Calculated properties

PBEsol gives HfRh₂AsP (space group P3m1, trigonal) (1/1 superlattice) a D(E) averaged from about 0.4 eV below to about 0.4 eV above E_F of 0.513 states/eV per atom.
PBEsol gives UOTe (space group P4/nmm, tetragonal) (remark: doubtful) a D(E) averaged from about 0.4 eV below to about 0.4 eV above E_F of 1.683 states/eV per atom and a near-E_F spin polarization of 91.51 %.